Computed values

With HSE06 on r2SCAN geometries, we obtain for Te-doped GaP (F-43m, 6.25% of P sites substituted, 1.5×10²¹ cm⁻³) (periodic dopants in the neutral charge state, lattice vectors of the r2SCAN-relaxed undoped host, spin-orbit effects omitted) (remark: this method missed its lab check; the sampled k-points may miss some valleys) a Fermi energy referenced to the VBM of 2.528 eV, an optical m* for n-type carriers of 0.399 m_e and a bare plasma energy of 2.31 eV.

Calculations on α-Ga2O3 (R-3c) containing 1.3×10²¹ cm⁻³ substitutional Zr on Ga sites (3.12% site fraction) (periodic dopants in the neutral charge state, lattice vectors of the r2SCAN-relaxed undoped host, spin-orbit effects omitted) with HSE06 on r2SCAN geometries (remark: this method missed its lab check) yield a Fermi energy referenced to the VBM of 5.908 eV, an optical m* for n-type carriers of 0.427 m_e and a bare plasma energy of 2.04 eV.

With TASK on r2SCAN geometries, we obtain for wurtzite CdS (P63mc) with I on 6.25% of the S sites (1.2×10²¹ cm⁻³) (periodic array of neutral dopants, at the undoped r2SCAN+rVV10 lattice, no spin-orbit coupling) (remark: the same calculation in HSE06 missed its lab check) a Fermi energy referenced to the VBM of 3.824 eV, a blue shift of the absorption edge of 1.148 eV, an optical m* for n-type carriers of 0.532 m_e and a bare plasma energy of 1.80 eV.

With HSE06 on r2SCAN geometries, we obtain for ZnSe (F-43m) with Cl on 6.25% of the Se sites (1.4×10²¹ cm⁻³) (periodic array of neutral dopants, at the undoped r2SCAN lattice, no spin-orbit coupling) (remark: this method missed its lab check; the sampled k-points may miss some valleys) a Fermi energy referenced to the VBM of 3.703 eV, a blue shift of the absorption edge of 1.475 eV, an optical m* for n-type carriers of 0.402 m_e and a bare plasma energy of 2.17 eV.

With LAK on r2SCAN geometries, we obtain for In-site-doped In2O3 (Ia-3) with [Ge]/([Ge] + [In]) = 1.56% (4.8×10²⁰ cm⁻³) (ordered neutral dopants, site CN = 6 (O neighbors), undoped-host lattice (r2SCAN), site sym. -3, w/o SOC) (remark: the same calculation in HSE06 missed its lab check; another form is close in energy, and other methods may prefer it) a Fermi energy referenced to the VBM of 2.679 eV, a blue shift of the absorption edge of 0.771 eV, an optical m* for n-type carriers of 0.335 m_e and a bare plasma energy of 1.40 eV.

With TASK on r2SCAN geometries, we obtain for anatase TiO2 (I41/amd) with Sb on 6.25% of the Ti sites (1.8×10²¹ cm⁻³) (periodic array of neutral dopants, at the undoped r2SCAN lattice, no spin-orbit coupling) (remark: the same calculation in HSE06 missed its lab check; the Fermi level is uncertain) a Fermi energy referenced to the VBM of 3.669 eV.

Calculations on anatase TiO2 (I41/amd) with H on 0.781% of the O sites (4.6×10²⁰ cm⁻³) (periodic array of neutral dopants, at the undoped r2SCAN lattice, no spin-orbit coupling) with TASK on r2SCAN geometries (remark: the same calculation in HSE06 missed its lab check) yield a Fermi energy referenced to the VBM of 3.238 eV, an optical m* for n-type carriers of 0.853 m_e and a bare plasma energy of 0.860 eV.

With TASK on r2SCAN geometries, we obtain for Hf-doped InAs (F-43m, 5.6×10²⁰ cm⁻³, 3.12% of In sites substituted) (periodically repeated neutral impurity, at the pure host's r2SCAN+rVV10 lattice constants, SOC not included) (remark: the same calculation in HSE06 missed its lab check; the band is ill-defined, so it's taken as rigid; the sampled k-points may miss some valleys; dopant states pin the Fermi level, so the carrier count is an estimate) a Fermi energy referenced to the VBM of 1.756 eV and a blue shift of the absorption edge of 1.157 eV.

Calculations on the P-4m2 phase of Si3Ge with bismuth substituted for 0.521% of its silicon atoms (1.9×10²⁰ dopants per cm³) (ordered (non-random) alloy, ordered array of neutral dopants, site adjacent to 2 Si and 2 Ge atoms, undoped-host r2SCAN cell, site point group C2v, SOC off) with LAK on r2SCAN geometries (remark: the same calculation in HSE06 missed its lab check; another form is close in energy, and other methods may prefer it; the sampled k-points may miss some valleys) yield a Fermi energy referenced to the VBM of 1.099 eV, an optical m* for n-type carriers of 0.482 m_e and a bare plasma energy of 0.734 eV.

With r²SCAN, we obtain for GaN (P63mc) with Hf on 2.78% of the Ga sites (1.2×10²¹ cm⁻³) (periodic array of neutral dopants, at the undoped r2SCAN lattice, no spin-orbit coupling) (remark: the same calculation in HSE06 missed its lab check) a Fermi energy referenced to the VBM of 3.688 eV, a blue shift of the absorption edge of 1.550 eV, an optical m* for n-type carriers of 0.469 m_e and a bare plasma energy of 1.89 eV.

With TASK on r2SCAN geometries, we obtain for Sn-doped BAs (F-43m, 6.25% of B sites substituted, 2.3×10²¹ cm⁻³) (periodic dopants in the neutral charge state, lattice vectors of the r2SCAN-relaxed undoped host, spin-orbit effects omitted) (remark: the same calculation in HSE06 missed its lab check; the Fermi level is uncertain) a Fermi energy referenced to the VBM of 1.779 eV.